Computed values

| crystal | space group | case | theory | result |
|---|---|---|---|---|
| Co6Mg3Al2Si | Immm | at 3 GPa | r2SCAN meta-GGA | a 4.031 Å; b 5.704 Å; c-axis length 12.09 Å; density ρ 6.078 g/cm³; mean distance to the closest neighbouring atom 2.434 Å; minimum first-shell distance around Mg 2.447 Å |
| CoPt3Ni4 | Imm2 | - | DFT (PBEsol) | a 3.589 Å; b 3.709 Å; c-axis length 14.77 Å; density ρ 14.85 g/cm³; mean distance to the closest neighbouring atom 2.531 Å; minimum first-shell distance around Pt 2.521 Å |